Relaxed structures from a DFT study of the aqueous cleavage of the Si-O bond of Si(OH)3-OSiH3 (a cluster model of SiO2) by HF2⁻; 3 further explicit waters

They can include metastable forms and fragments. Learned potentials proposed many of the starting structures.

The reactants' complex (2 F, 13 H, 7 O and 2 Si atoms, charge -1, singlet), relaxed in B3LYP-D4 in a continuum of water:
24
pbc="F F F"
O -0.236 0.164 1.09
Si -0.465 -0.022 -0.522
O -2.009 0.095 -0.963
O 0.419 1.146 -1.282
O 0.202 -1.429 -1.006
Si 1.227 -2.663 -0.633
F -3.712 -0.792 0.569
F 2.867 1.213 -1.061
O 2.537 0.232 1.683
O -2.112 -1.039 2.537
O -0.584 3.582 -1.369
H -0.877 -0.299 1.706
H -2.748 -0.278 -0.337
H 0.044 2.076 -1.328
H 0.821 -3.848 -1.423
H 2.618 -2.286 -0.982
H 1.147 -2.975 0.814
H 1.881 1.198 -1.182
H 2.839 0.569 0.821
H 1.561 0.198 1.588
H -1.931 -1.981 2.672
H -2.811 -0.999 1.81
H -0.005 4.223 -0.926
H -0.673 3.915 -2.277
